Computed values

## alpha-quartz SiO2 (space group P3221), Zr on Si's site next to interstitial O, net spin 2 μB at charge +2 and 1 μB at charge +1
HSE06 results
remark: it has rearranged away from the named sites; such values missed their lab check
structural relaxation energy of the q = +1 state from the atomic positions of the q = +2 state: 1.98 eV

## hydroxylated monoclinic HfO2(-111), with 2.3 terminal OH and 2.3 bridging OH per nm², band of the bend of OH bonded to Hf and Ru (mixed with the antisymmetric Ru-C stretch of CH bonded to two C and Ru; the lower in wavenumber of 2 such; one mode per cell) at the reacting site after the step O-H* + Ru(EtCp)(dmpd) → O-Ru(EtCp)* + Hdmpd (dmpd = 2,4-dimethylpentadienyl), 1.3 nm² cell
r²SCAN+rVV10 results
remark: such values missed their lab check in r2SCAN+rVV10; the product may have lower forms
harm. freq.: 392 cm^-1
harmonic vibrational frequency upon H-to-D isotopic substitution: 352 cm^-1

## tungsten monocarbide (WC) (space group P6̄m2, no. 187), isostructural with WC, tensile axis [0001], superposed isotropic pressure held at 4 GPa, remaining stresses relaxed, stress and strain with respect to the hydrostatically compressed crystal
r2SCAN results
remark: past the first instability in r2SCAN
strain perpendicular to both the pulling direction and [21̄1̄0] at 30% axial extension: -4.5 %
strain perpendicular to both the pulling direction and [21̄1̄0] at 32.5% axial extension: -4.9 %
strain perpendicular to both the pulling direction and [21̄1̄0] at 35% axial extension: -5.4 %

## dissociation of adsorbed Mo(acac)3 into Mo(CH₃C(O)CC(CH₃)O)(acac)2* and H* over Mo(110) at a precoverage of 9.1 H atoms per nm², 1.75 nm² cell, acac: acetylacetonate
harmonic transition-state theory on RPBE//rev-vdW-DF2 results
remark: may be too fast, as any rise to the separated fragments isn't counted
log10 of the forward rate constant in s⁻¹ at 200 °C: 7.7
log10 of the forward rate constant in s⁻¹ at 300 °C: 8.7
log10 of the forward rate constant in s⁻¹ at 400 °C: 9.4
log10 of the unblocked reaction probability per gas-surface encounter at 300 °C (no blocking by the layer): -9.5

## zinc-blende carborundum, Si-site Sc, 3C polytype, charge 0, spin 1/2, about C3v symmetry, nucleus: C with 4 Si at 1.88 to 1.89 Å, 2.82 Å from the atom with the most spin, mean of 3 alike
r²SCAN on HSE06 geometries results
∫(ρ↑ − ρ↓) dV over the atom's Voronoi cell: 0.059 electrons

## Ge(100) (2×1) dimer surface, one SH and one H per dimer, SH on the same-side atom of successive dimers, reaction S-H* + Ti(NMe2)4 → S-Ti(NMe2)3* + HNMe2 (first ligand exchange), surface supercell of 1.28 nm²
HSE06-D3(BJ)//r²SCAN+rVV10 with a ωB97M-V cluster correction results
remark: r2SCAN+rVV10 missed its lab check on barriers; no saddle was found; the barrier from the intact adsorbed state is unknown
Ea,overall incl. desorption (largest energy increase from any state to a later one): 0.53 eV

## amorphous InGaO_x (In/Ga = 1/1), O atom (bonded to 1 In and 2 Ga; 2.64 Å from the defect) at an O vacancy with one H 2.6 Å away (charge -1; as H on metal; the missing O was bonded to 2 In and 1 Ga; the metals nearest to the vacant site are Ga at 1.6 Å, In at 1.9 Å, In at 2.0 Å, Ga at 3.6 Å and In at 3.7 Å)
HSE06 on r²SCAN geometries results
remark: such values missed their lab check; a learned potential made the glass; metals trap two of the electrons, and in HSE06 such forms are almost never as stable as charge +1
electric quadrupole coupling constant C_Q of the O-17 nucleus: 3.37 MHz

## Al₃InP₄ (space group P4̄3m, no. 215), In-site Rh, alloy with ordered site occupancies
DD-RSH-CAM results
luminescence band width at 300 K for capture of an electron by the defect with charge 0: 0.31 eV

## an O vacancy with added F near the interface of amorphous HfO2 on amorphous Al2O3, 1.9 Å into the amorphous HfO2 from interface 1
TASK results
remark: one site in one model; a nearby site is lower; a lower state of another sort isn't counted; the same calculation in HSE06 missed its lab check
(+1/-1) charge transition level above the VBM of amorphous HfO₂: 4.07 eV

## O vacancy with 2 N in place of 2 O beside it near the interface of amorphous HfO2 on monolayer MoS2, a-HfO₂ side of interface 1, d = 1.1 Å
r²SCAN+rVV10 results
remark: one site in one model; a metastable level in HSE06; includes a wider rearrangement of the stack; the same calculation in HSE06 missed its lab check
thermodynamic charge transition level ε(+1/0) relative to the valence band maximum of monolayer MoS₂: 0.59 eV

## bare monoclinic ZrO2(001), ordered monolayer of the phosphonic acid C4H11O3P (R-PO(OH)2 → RPO3H* + H*, R = butyl, H* on a surface anion), 3.73 molecules per nm², 1 per cell
rev-vdW-DF2 results
remark: this kind of calculation missed its lab check; such tilts were far too large
tail tilt angle θ from the surface normal: 38 °

## short-circuited TiN(111)/Al₀.₆₇Sc₀.₃₃N(0001)/TiN(111) capacitor with a wurtzite film and Ti-terminated electrodes, 8 cation planes thick, ordered alloy with zigzag chains of the rarer cation, rock-salt TiN strained to fit the film, single domain, with 1/3 F added for each outermost cation at its top interface
PBEsol on r²SCAN+rVV10 geometries results
remark: not checked against measurements; the electrode is strained by up to 5.6%; an interface reacted
ΔE (Pup state minus P_down state): -0.46 J/m2

## atomic N on the Ru(10-11) surface, the most weakly bound atom of an adsorbed layer of 4.5 N atoms/nm² (3 per cell), with the others left on the surface, most stable site
rev-vdW-DF2 results
N vibrational frequency (lowest of three modes, frozen lattice): 412 cm^-1
N local vibrational mode (LVM) frequency, middle of three, host frozen: 421 cm^-1
ν_max(N) (highest of 3 modes, fixed host): 573 cm^-1

## bixbyite In2O3 (space group Ia-3), N on O's site next to Zn on In's site, charge +1, spin 1/2, on the In site with 6 O at a mean 2.19 Å, about C1 symmetry, nucleus: In with 5 O at 2.16 to 2.20 Å and 1 N at 2.27 Å, 2.27 Å from the atom with the most spin
DD-PBE0 on HSE06 geometries results
remark: the isotropic part lacks core polarization
isotropic hyperfine coupling constant a_iso for ¹¹⁵In: -107 MHz
b(¹¹⁵In) (A∥ = a + 2b): 3.84 MHz

## amorphous phase of In-Ga-Zn-O with 1:2:1 cation stoichiometry, Zn atom (neighbours O at 2.01, 2.02, 2.03 and 2.07 Å; nearest metal Ga at 2.73 Å; 2.53 Å from the defect) at an O vacancy holding one H (charge 0; as H on metal; the missing O was bonded to 2 Ga and 1 Zn; nearest metals Ga at 1.7 Å, Ga at 1.9 Å, Zn at 2.6 Å, Ga at 3.0 Å and Ga at 3.2 Å)
r2SCAN results
remark: not checked against measurements; a learned potential made the glass; it may ionize in a larger cell; the isotropic part lacks core polarization; this form is never the stable one in HSE06
A_iso(⁶⁷Zn): 88.0 MHz
⁶⁷Zn hyperfine principal value (smallest in magnitude): 81.0 MHz
intermediate-magnitude principal value of the ⁶⁷Zn hyperfine tensor: 84.0 MHz
⁶⁷Zn hyperfine principal value (largest in magnitude): 99.0 MHz

## nickel disilicide (NiSi₂) (space group Fm3̄m, no. 225), C1 (fluorite) structure, fully relaxed tensile deformation in the [100] direction
r2SCAN results
remark: past the first instability in r2SCAN
ΔV/V0 at 40% tensile strain: 15.1 %
ΔV/V0 at 42.5% tensile strain: 16.4 %
ΔV/V0 at 45% tensile strain: 17.8 %
ΔV/V0 at 47.5% tensile strain: 19.1 %
ΔV/V0 at 50% tensile strain: 20.7 %
ΔV/V0 at 52.5% tensile strain: 22.2 %